| formula | system | method | remark | result |
|---|---|---|---|---|
| reaction Co(tmeda)Cl2* + Si* → Co(tmeda)Cl* + SiCl* on Co/Si-terminated CoSi(100) | tmeda: tetramethylethylenediamine | RPBE//rev-vdW-DF2 | - | activation energy relative to the separately adsorbed reactants 0.30 eV |
| gas-phase dissociative electron attachment e⁻ + SiMe3(O2CH) → SiMe2(O2CH) + CH3⁻ | - | B2GP-PLYP-D3(BJ)//ωB97X-D3(BJ) | not checked against measurements | thermochemical reaction threshold ΔE(0 K) 3.96 eV |